DFT results

Within DFT (LDA), orthorhombic SnGe(100) (Fmmm) (slab thickness = 5.5 Å) is found to have a work function of 4.31 eV.